Calculated properties

Formula; Symmetry; Method; Result
CsSi; #218; r2SCAN shifted to the HSE06 gap; "refractive index at long wavelengths 2.56; electronic permittivity 6.58; refractive index at 589 nm 3.17; onset of direct absorption at 1 per μm 2.18 eV; theoretical onset above band gap 0.04 eV; onset of direct absorption at 10 per μm 2.52 eV"
C7H8S3; P212121; r2SCAN+rVV10 shifted to the HSE06 gap; "refractive index at long wavelengths 1.86; electronic permittivity 3.48; refractive index at 589 nm 1.91; birefringence at long wavelengths 0.120; birefringence at 589 nm 0.138; Abbe number 26"
CaBeCl₄; #141; r2SCAN shifted to the HSE06 gap; "refractive index at long wavelengths 1.70; electronic permittivity 2.89; refractive index at 589 nm 1.72; birefringence at long wavelengths 0.032; birefringence at 589 nm 0.033; Abbe number 50"
RbPdRu₂O₈; #12; r2SCAN shifted to the HSE06 gap; "refractive index at long wavelengths 3.47; electronic permittivity 12.0; refractive index at 589 nm 2.49; birefringence at long wavelengths 1.107; birefringence at 589 nm 1.079; onset of direct absorption at 1 per μm 1.19 eV"
Ba₂CaCu₂CdO₆; #123; r2SCAN shifted to the HSE06 gap; "refractive index at long wavelengths 2.38; electronic permittivity 5.68; refractive index at 589 nm 3.20; birefringence at long wavelengths 0.308; birefringence at 589 nm 1.169; onset of direct absorption at 1 per μm 1.99 eV"
C₂₂H₂₀N₆NiS₄; #2; r2SCAN+rVV10 shifted to the HSE06 gap; "refractive index at long wavelengths 1.94; electronic permittivity 3.78; refractive index at 589 nm 2.17; birefringence at long wavelengths 0.473; birefringence at 589 nm 0.683; onset of direct absorption at 1 per μm 2.16 eV"
C₂₄H₃₈N₄NiO₄P₂S₄; #2; r2SCAN+rVV10 shifted to the HSE06 gap; "refractive index at long wavelengths 1.77; electronic permittivity 3.13; refractive index at 589 nm 1.82; birefringence at long wavelengths 0.281; birefringence at 589 nm 0.415; onset of direct absorption at 1 per μm 1.98 eV"
FeSc₇Cl₁₂; #148; r2SCAN shifted to the HSE06 gap; "refractive index at long wavelengths 2.84; electronic permittivity 8.05; refractive index at 589 nm 2.85; birefringence at long wavelengths 1.062; birefringence at 589 nm 0.037; onset of direct absorption at 1 per μm 0.53 eV"